Simulation summary

Q: What does derived from the RPA on formation and cohesion (on PBEsol's orbitals) give for In2Ni3 (space group R-3m)?
A: The RPA formation energy of the compound per In atom is -0.39 eV.